[DFT-PBE] Fe-Rh-Ga compound Fe3Rh2Ga [P-3m1]: formation energy = -0.24 eV/atom
[DFT-r2SCAN] NaCuP [P63/mmc]: volume = 18.6 Å3/atom
[DFT-PBEsol] L12 TiIr3 [Pm-3m]: phonon contribution to the resistivity at T = 300 K along the best-conducting axis = 11.76 uOhm cm, resistivity anisotropy ρ_max/ρ_min = 1.00, resistivity due to phonon scattering at 77 K, calculated with Ziman's formula = 1.68 uOhm cm, relative temperature coefficient of the electron-phonon resistivity, d(ln ρ)/dT, at 300 K = 0.37 % per K, τ_Drude(300 K) = 11.1 fs, plasma frequency (PBEsol) = 6.12 eV
[r²SCAN+rVV10] AgSbS2 [Cmc2_1]: min. optical phonon freq. (Γ point) = 37 cm⁻¹, frequency of the highest optical mode at the Γ point (LO–TO splitting included) = 315 cm⁻¹
[DFT-r2SCAN] LiYF4 [I41/a]: coherence fraction κC/(κP + κC) at 300 K from r2SCAN BTE calculations = 9 %, r2SCAN Boltzmann-transport lattice thermal conductivity anisotropy (highest/lowest direction) at 300 K = 1.32, worst-direction phonon thermal conductivity kph at 300 K (Boltzmann transport, r2SCAN) = 5.15 W/m·K, average relative linewidth ⟨Γ/ω⟩ at 300 K from the r2SCAN phonon Boltzmann equation = 2.1 %, largest eigenvalue of κ_lat (r2SCAN, phonon BTE, T = 300 K) = 6.77 W/m·K, isotopically pure average lattice thermal conductivity at 300 K (r2SCAN, BTE) = 5.70 W/m·K
[DFT-r2SCAN] RuSi4P4 [P1]: calculated density = 3.70 g cm⁻³, energy above the lowest-energy combination of other phases = -76 meV per atom, atomisation energy per atom = 4.69 eV/atom
[r²SCAN with independent particles and HSE06's gap, at long wavelengths] RbSbO2 [C2/c]: Δn(ω→0) in the IPA = 0.159, long-wavelength refractive index (IPA) = 1.87
[vdW-DF3-opt2] Ta2B3Se [P-3m1]: magnetic moment per atom = 0.00 μ_B/atom
[Boltzmann equation in PET-MAD, on a structure that the potential relaxed and DFT didn't] PbSb2O6-type SrSb2O6 [P-31m], temperature: 300: Tr(κL)/3 at 300 K (BTE, ML interatomic potential) = 10.51 W/m·K, maximum directional lattice thermal conductivity κ_lat at T = 300 K (BTE with MLIP force constants) = 13.34 W/m·K, smallest principal value of the MLIP-based BTE lattice thermal conductivity tensor at 300 K = 4.85 W/m·K, max-to-min anisotropy ratio of the phonon thermal conductivity at 300 K from BTE calculations with a machine-learned force field = 2.75, Tr(κL)/3 of the isotope-pure crystal at 300 K from the phonon Boltzmann equation with an ML interatomic potential = 10.57 W/m·K, average phonon linewidth as a percentage of frequency at 300 K from a BTE calculation with a machine learning potential (MLP) = 0.9 %
[r²SCAN+rVV10] AlPO4 [Cc] (remark: without LO-TO splitting): ω_max(Γ) = 1225 cm⁻¹
[DFT-HSE06] CaSeBr [P2_1/c]: computed minimum vertical gap between the valence and conduction bands = 2.07 eV
[r²SCAN+D4] BC2N [Pmm2]: electron effective mass = 0.44 m₀
[r²SCAN+rVV10] SnO(SeO4) [C2/c]: volume = 14.0 Å3/atom
[r²SCAN+rVV10] HgGaBSe4 [I-4]: εs = 12.8
[r²SCAN+rVV10] Li2SnGeS4 [Cm]: magnetic moment per atom = 0.00 μ_B/atom
[r²SCAN+rVV10, from the optical spectrum] CaNiOsSi2 [I-4m2]: ħω_p (Drude) = 4.27 eV